Q: What does optB88-vdW give for a neutral vacancy on the Rh sublattice in rhombohedral Ti4Rh3 in R-3, rhombohedral (in the rhodium-rich limit, using a cell of 28 atoms) (remark: doubtful: it includes the strain energy of another functional's geometry)?
A: The formation energy E_f is 2.16 eV.

Task: estimate the r²SCAN+SOC result for a neutral vacancy on the In sublattice (site 1 of 4) in orthorhombic RhIn5 in Pmma, orthorhombic (in the rhodium-rich limit, using a cell of 24 atoms) (remark: doubtful: it includes the strain energy of another functional's geometry).
Answer: formation energy E_f 0.79 eV

Q: What does r2SCAN meta-GGA give for a neutral vacancy on the Fe sublattice in tetragonal ZrFeGa5 in P4/mmm, tetragonal (28-site supercell, all Δμ = 0 relative to the elemental phases)?
A: The formation energy E_f is 0.36 eV.

Task: estimate the HSE06 hybrid DFT result for a neutral vacancy on the Zn sublattice (site 2 of 3) in monoclinic CaAg2Zn9 in C2/m, monoclinic (36-site supercell, all Δμ = 0 relative to the elemental phases) (remark: doubtful: it includes the strain energy of another functional's geometry).
Answer: formation energy E_f 0.70 eV